Calculated properties

r²SCAN gives monoclinic (P21/c) HfO2 with Sc on 3.12% of the cation sites and F on 1.56% of the anion sites (stress-free, one quasi-random Hf31ScO63F cell) (remark: not checked against measurements) an energy relative to the polar o-phase (Pca2_1) of -60.6 meV per formula unit.
HSE06 on r2SCAN+rVV10 geometries predicts that tetragonal (P42/nmc) ZrO2 with Si on 6.25% of the cation sites, with the dopants filling adjacent cation planes in turn, normal to the polar phase's c axis (stress-free, Zr30Si2O64 cell) (remark: the same calculation in r2SCAN+rVV10 missed its lab check) has an energy relative to the polar o-phase (Pca2_1) of -54.6 meV per formula unit.
HSE06 on r2SCAN+rVV10 geometries predicts that centrosymmetric orthorhombic (Pbcn) Hf0.5Zr0.5O2 with Cd dopants on 3.12% of the metal sites and dopant-compensating vacancies on 1.56% of the O sites (fully relaxed, single Zr16Hf15CdO63 SQS) (remark: not checked against measurements) has an energy relative to the polar o-phase (Pca2_1) of 45.3 meV per formula unit.
r²SCAN gives monoclinic (P21/c) Hf0.5Zr0.5O2 with Al on 3.12% and Y on 3.12% of cation sites and compensating vacancies on 1.56% of O sites (fully relaxed, single Hf15Zr15AlYO63 SQS) (remark: not checked against measurements) an energy relative to the polar o-phase (Pca2_1) of -49.1 meV per formula unit.
LDA gives antipolar orthorhombic (Pbca) HfO2 with In on 6.25% of the cation sites and Nb on 6.25% of the cation sites (stress-free, one quasi-random Hf28In2Nb2O64 cell) (remark: not checked against measurements) an energy relative to the polar o-phase (Pca2_1) of -15.9 meV per formula unit.
HSE06 on r2SCAN+rVV10 geometries predicts that non-polar orthorhombic Hf0.5Zr0.5O2 (space group Pbcn) doped with 6.25 cat.% Ti (fully relaxed, single Hf15Zr15Ti2O64 SQS) (remark: not checked against measurements) has an energy relative to the polar o-phase (Pca2_1) of -1.7 meV per formula unit.
PBEsol predicts that t-ZrO2:Cr (P42/nmc) with 6.25% Cr on the cation sublattice and 1.56% charge-compensating V_O on the O sublattice (fully relaxed, single Zr30Cr2O63 SQS) (remark: the same calculation in r2SCAN+rVV10 missed its lab check) has an energy relative to the polar o-phase (Pca2_1) of 23.7 meV per formula unit.
r²SCAN predicts that Pbcn-ZrO2 containing 6.25 at.% Sc (cation basis) and 3.12 at.% F (anion basis) (fully relaxed, single Zr30Sc2O62F2 SQS) (remark: not checked against measurements) has an energy relative to the polar o-phase (Pca2_1) of 76.4 meV per formula unit.
r²SCAN predicts that monoclinic (P21/c) ZrO2 with Be on 6.25% of the cation sites and compensating vacancies on 3.12% of the O sites (stress-free, one quasi-random Zr30Be2O62 cell) (remark: not checked against measurements) has an energy relative to the polar o-phase (Pca2_1) of -57.1 meV per formula unit.
HSE06 on r2SCAN+rVV10 geometries predicts that m-phase HfO2 (P21/c), Al dopant at 6.25% of cation sites, O vacancies at 1.56% (charge-compensating) and 1.56% (uncompensated) of O sites (fully relaxed, single Hf30Al2O62 SQS) (remark: not checked against measurements) has an energy relative to the polar o-phase (Pca2_1) of -50.0 meV per formula unit.
r2SCAN+rVV10 predicts that antipolar orthorhombic (Pbca) HfO2 with W on 6.25% of the cation sites and charge-compensating vacancies on 3.12% of the cation sites (fully relaxed, single Hf29W2O64 SQS) (remark: not checked against measurements) has an energy relative to the polar o-phase (Pca2_1) of -12.8 meV per formula unit.
PBEsol predicts that t-Hf0.5Zr0.5O2:La (P42/nmc) with 18.8% La on the cation sublattice and 4.69% charge-compensating V_O on the O sublattice (fully relaxed, single Hf13Zr13La6O61 SQS) (remark: the same calculation in r2SCAN+rVV10 missed its lab check; the polar phase is strongly distorted; the tetragonal cell is distorted, and is tetragonal only on average; nearer to cubic than to tetragonal) has an energy relative to the polar o-phase (Pca2_1) of -69.5 meV per formula unit.
HSE06 on r2SCAN+rVV10 geometries predicts that antipolar orthorhombic (Pbca) HfO2 with La on 3.12% of the cation sites, Sc on 3.12% of the cation sites and compensating vacancies on 1.56% of the O sites (stress-free, one quasi-random Hf30LaScO63 cell) (remark: not checked against measurements) has an energy relative to the polar o-phase (Pca2_1) of -12.9 meV per formula unit.
HSE06 on r2SCAN+rVV10 geometries predicts that HfO2:Al (monoclinic P21/c, 6.25 cat.% Al, compensating V_O at 1.56% of O sites, dopants sequentially filling adjacent cation planes ⊥ polar-phase c axis) (no applied stress or strain, modeled with a Hf30Al2O63 cell) (remark: not checked against measurements) has an energy relative to the polar o-phase (Pca2_1) of -60.9 meV per formula unit.
r²SCAN gives Bi:ZrO2 in the antipolar Pbca phase, 6.25 cation% Bi, with compensating V_O on 1.56% of O sites (fully relaxed, single Zr30Bi2O63 SQS) (remark: not checked against measurements) an energy relative to the polar o-phase (Pca2_1) of -3.4 meV per formula unit.
HSE06 on r2SCAN+rVV10 geometries gives (Ga,Ta)-codoped Hf0.5Zr0.5O2 in the non-polar Pbcn phase, with Ga on 12.5% and Ta on 12.5% of cation sites (fully relaxed, single Hf12Zr12Ga4Ta4O64 SQS) (remark: not checked against measurements) an energy relative to the polar o-phase (Pca2_1) of -36.0 meV per formula unit.
r²SCAN gives ZrO2 with the monoclinic P21/c structure and 6.25% cationic substitution by Sn (fully relaxed, single Zr30Sn2O64 SQS) (remark: not checked against measurements) an energy relative to the polar o-phase (Pca2_1) of -45.8 meV per formula unit.
PBEsol predicts that the nonpolar orthorhombic Pbcn polymorph of HfO2 (under no external stress) (remark: not checked against measurements) has an energy relative to the polar o-phase (Pca2_1) of 62.6 meV per formula unit.
PBEsol gives Hf0.5Zr0.5O2 with the monoclinic P21/c structure and 18.8% cationic substitution by Ti (fully relaxed, single Hf13Zr13Ti6O64 SQS) (remark: not checked against measurements) an energy relative to the polar o-phase (Pca2_1) of -70.1 meV per formula unit.
r²SCAN predicts that t-Hf0.5Zr0.5O2:La (P42/nmc) with 12.5% La on the cation sublattice and 3.12% charge-compensating V_O on the O sublattice (fully relaxed, single Hf14Zr14La4O62 SQS) (remark: the same calculation in r2SCAN+rVV10 missed its lab check; the tetragonal cell is distorted, and is tetragonal only on average) has an energy relative to the polar o-phase (Pca2_1) of -25.2 meV per formula unit.
LDA predicts that Yb:HfO2 in the antipolar Pbca phase, 6.25 cation% Yb, with compensating V_O on 1.56% of O sites (fully relaxed, single Hf30Yb2O63 SQS) (remark: not checked against measurements) has an energy relative to the polar o-phase (Pca2_1) of -14.2 meV per formula unit.
HSE06 on r2SCAN+rVV10 geometries gives t-HfO2:Yb (P42/nmc) with 18.8% Yb on the cation sublattice and 4.69% charge-compensating V_O on the O sublattice (fully relaxed, single Hf26Yb6O61 SQS) (remark: the same calculation in r2SCAN+rVV10 missed its lab check; the polar phase is strongly distorted; a more distorted form of the stress-free polar phase is lower; the tetragonal cell is distorted, and is tetragonal only on average; nearer to cubic than to tetragonal) an energy relative to the polar o-phase (Pca2_1) of -37.3 meV per formula unit.
r2SCAN+rVV10 gives Pb:ZrO2 in the antipolar Pbca phase, 9.38 cation% Pb, with compensating V_O on 4.69% of O sites (fully relaxed, single Zr29Pb3O61 SQS) (remark: not checked against measurements) an energy relative to the polar o-phase (Pca2_1) of -8.7 meV per formula unit.
HSE06 on r2SCAN+rVV10 geometries predicts that t-Hf0.5Zr0.5O2:Pb (P42/nmc) with 6.25% Pb on the cation sublattice and 3.12% charge-compensating V_O on the O sublattice (fully relaxed, single Hf15Zr15Pb2O62 SQS) (remark: the same calculation in r2SCAN+rVV10 missed its lab check; the tetragonal cell is distorted, and is tetragonal only on average) has an energy relative to the polar o-phase (Pca2_1) of 5.7 meV per formula unit.